Simulation summary

F6 Ra1 Sn1 (R-3) by PET-MAD-S 1.6 (machine-learned potential) -> lowest optical phonon at the zone centre (negative if imaginary) 80.03 cm⁻¹
As1 Ga1 In2 P2 (I-4m2), +1.5% isotropic strain within the (001) plane by PBEsol -> volume 24.7 Å³ per atom
Ag1 Br3 Cl1 Rb2 (Amm2) by MACE-MPA-0 (machine-learned potential) -> bulk modulus 8 GPa
Ag1 Cu5 Sn2 (Amm2) by PBEsol -> lowest optical phonon at the zone centre (negative if imaginary) 60.92 cm⁻¹